Computed values

Task: estimate the PET-OMAD-S (machine-learned potential) result for cubic W3Te (No. 223).
Answer: aggregate compressional wave velocity VP 4.529 km/s, S-wave velocity of the polycrystalline material 2.183 km/s and Debye temperature ΘD from the average sound velocity 285.8 K

Q: What does MACE-MPA-0 (machine-learned potential) give for orthorhombic Ti2TaAl5 (No. 25)?
A: The formation energy per atom is -0.3 eV atom⁻¹.

Q: What does r2SCAN meta-GGA give for cubic SrErIr4 (No. 216)?
A: The net spin moment is 0.5 μ_B/atom.

Q: What does r2SCAN meta-GGA give for monoclinic Na2CdSiS3Te (No. 8)?
A: The electron effective mass is 0.25 m0.